## W/Ru(0001) (single W adatom, 0.25 ML N)
PBEsol results
remark: the same calculation in r2SCAN+rVV10 missed its lab check on metal adatoms; the added element's arrangement is assumed
ΔE_ads from the free atom (negative = exothermic): -7.082 eV

## a single Ge adatom on diamond(111), with one H on each top C atom
HSE06+D3(BJ)//r2SCAN+rVV10 results
remark: not checked against measurements
ΔE_ads from the free atom (negative = exothermic): -0.528 eV

## Co/Cu(111) (single Co adatom, 0.25 ML N)
PBEsol results
remark: the same calculation in r2SCAN+rVV10 missed its lab check on metal adatoms; the adatom is metastable, as it's lower once it enters or rearranges the surface; functionals disagree on its spin; the added element's arrangement is assumed
ΔE_ads from the free atom (negative = exothermic): -6.066 eV

## Si_1 on Zr(0001)
r2SCAN+rVV10 results
remark: not checked against measurements; the slab's magnetism may be an artefact
ΔE_ads from the free atom (negative = exothermic): -5.171 eV